Calculated properties

r2SCAN+rVV10 gives CuAu(101) on C(111) (diamond structure) (remark: this method failed its lab check) an ideal work of separation of 1.20 J/m2, a work of adhesion (limited to the metal's work of cohesion) of 1.20 J/m2 and a contact angle of 98 degrees.

r2SCAN+rVV10 gives Pmn21 Te2SO7(010) on Pnma TlF3(010) an ideal work of separation of 0.22 J/m2, a shortest distance across the interface of 2.56 angstrom and an interfacial dipole shift of -0.71 eV.